Calculated properties

crystal & symmetry & case & functional & net spin on all the C atoms [electrons] & net spin on all the P atoms [electrons] & net spin on all the Si atoms [electrons] \\
\hline
4H-SiC & No. 186 & vacancy–P defect pair ($\mathrm{V_{C}}$–$\mathrm{P_{Si}}$), 4H polytype, charge +2, spin 1/2, on the quasi-cubic site of C and the quasi-cubic site of Si, about C3v symmetry & r2SCAN on HSE06 geometries & 0.30 & 0.35 & 0.35 \\